DFT results

The (10-10) surface of Au4Y2Mg3 [P-3m1, trigonal] (film 12.3 angstroms in thickness) was studied in HSE (remark: doubtful: it includes the strain energy of another functional's geometry), where its surface formation energy equals 1.11 J/m².
The (010) surface of PtTiSi2 [Pmn21, orthorhombic] (film 16.7 angstroms in thickness) was studied in r²SCAN, where its mean NN distance equals 2.504 angstrom, its slab thickness between the outermost nuclei equals 15.79 angstrom and its minimum distance between any two atoms equals 2.346 angstrom.
Within GGA-PBEsol, the (10-10) surface of Pt2Si3 [P63/mmc, hexagonal] (film 6.8 angstroms in thickness) is found to have a near-Fermi-level density of states (DOS, window half-width ≈ 0.2 eV) of 0.587 states/eV per atom.
CuPtPd5Co4Fe [Pm, monoclinic] was studied in r²SCAN, where its atomic volume equals 13.4 Å³/atom.